Simulation summary

With r2SCAN meta-GGA, we obtain for BiTiNbO6 (space group P1) an effective electron mass at 3° to the [10−1] direction of 0.76 m₀, a conduction-band effective mass 13° off the ac-plane normal of 2.0 m₀ and an effective electron mass at 24° to the [101] direction of 28 m₀.
With r2SCAN meta-GGA, we obtain for rhombohedral Sr<sub>2</sub>RhPt<sub>3</sub> (space group R-3m) a shear modulus of 60.4 GPa, an elastic modulus of 157 GPa, a Poisson ratio (ν) of 0.30, a mass density of 12.2 g/cm^3, an incompressibility K of 130 GPa and an A^U of 0.15.